DFT results

Within r2SCAN meta-GGA, interstitial Mg in bixbyite In2O3 [Ia-3] (charge +2) is found to have a d(Mg–O) for the 3 closest O atoms of 2.08 Å, a harmonic magnesium–oxygen stretch constant for the 3 closest oxygen atoms of 2.1 eV/Å², a Mg–O distance (4th to 6th nearest O atoms) of 2.21 Å, a bond-stretching force constant k between Mg and its 4th through 6th closest O atoms of -0.3 eV/Å², a nearest-neighbor Mg–In distance of 2.64 Å and a k$_{stretch}$(Mg–In) for the nearest In of 5.9 eV/Å².